Simulation summary

reaction ScCp3* → ScCp2* + (Cp)* on Al/Sc-terminated Al3Sc(111) precovered with 2.5 (Cp) per nm², 2.03 nm² cell by r2SCAN+rVV10//rev-vdW-DF2 (remark: the same calculation in rev-vdW-DF2 missed its lab check on clean surfaces' barriers; the surface itself rearranges; an adsorbed state may be short-lived; only an estimate, as no saddle converged) -> activation barrier from the adsorbed reactant 0.88 eV
NiCl adsorbed on the H-precovered (12.8 nm⁻²), Al/Ni-terminated NiAl(110) surface, 0.94 nm² cell by rev-vdW-DF2 (remark: this method missed its lab check on clean surfaces) -> formation energy (against Ni(s), HCl(g) and H2(g)) -0.68 eV, change in adsorption energy from the clean surface (positive if weaker) -0.20 eV
diffusion of the pair of substitutional Sn and a vacancy on Si sites in bulk MnP-type NiSi by r²SCAN (remark: not checked against measurements) -> migration barrier 1.47 eV
Si monovacancy near the interface between SiO$_{2}$ and Si(111), 4.9 Å into the Si from interface 1, at a site bonded to 4 Si by HSE (remark: one site in one model; a nearby site is lower; a lower state of another sort isn't counted; this method missed its lab check) -> transition level above valence band of Si (0/-1) 0.81 eV, transition level below conduction band of Si (0/-1) 0.32 eV, transition level above valence band of amorphous SiO2 (0/-1) 4.31 eV, transition level below conduction band of amorphous SiO2 (0/-1) 3.16 eV